DFT-r2SCAN gives TlAs2O6 (P-31m) (at 300 K) a wavenumber below which modes carry 50% of the heat in a polycrystal with 100 nm grains of 147 1/cm and a wavenumber below which modes carry 90% of the heat in a polycrystal with 100 nm grains of 357 1/cm.
r2SCAN+rVV10 and r2SCAN predicts that Rb2Ba3Cu2Sb2S10 (C2/m) has a frequency of the most intense IR-active phonon of 316 1/cm, a highest infrared intensity among the vibrational modes of 649 km/mol, a sum of infrared (IR) band intensities of 3791 km/mol and a max. polar LO freq. of 414 1/cm.